DFT results

Calculations on ordered Mg0.5Cd0.5S (P3m1) with an optimally tuned hybrid (PBE-based, with a spin-orbit correction) yield a calculated Eg^dir − Eg (optimally tuned hybrid) of 0.00 eV.
Calculations on Hg2 Na1 Sr1 (Amm2) with r²SCAN yield a minimum ħω_p over polarizations of 3.43 eV, a total solar absorptance of a smooth, flat surface of 33 %, a plasmonic figure of merit −ε′/ε″ at 800 nm of 1.06, a reflectance at 800 nm of 75 %, a light transmittance τv of a layer of thickness 10 nm under daylight illumination of 57 % and a reflectance difference between polarizations at 800 nm of 23 points.